formula & symmetry & theory & remark & magnetization M [Bohr magnetons per atom] \\
\hline
Hf2Ge3Sb & P4mm & r²SCAN & - & 0.00 \\
BaPtAl & P213 & r²SCAN & - & 0.00 \\
BaAg4S3 & P-1 & r2SCAN+rVV10 & - & 0.00 \\
Zn3S2Cl2 & Pm & r²SCAN & - & 0.00 \\
Sm2RhSi2 & C2/m & r²SCAN & 4f moments left out & 0.13 \\
LaPdTl & P-62m & r²SCAN & - & 0.00 \\
Li2BaO2 & I4/mcm & r²SCAN & - & 0.00 \\
TlScF6 & R-3 & r2SCAN+rVV10 & - & 0.00 \\